Task: estimate the rev-vdW-DF2 result for cyclo[C(CC)CHCHCCHCH]* → cyclo[C(CC)CCHCCHCH]* + H* on Ru(10-11) (remark: not checked against measurements).
Answer: reaction energy at infinite separation of the adsorbed species 0.10 eV

Q: What does optB88-vdW//rev-vdW-DF2 give for BH2Br* → BHBr* + H* on Mo(321) (remark: not checked against measurements)?
A: The reaction energy at infinite separation of the adsorbed species is 0.06 eV.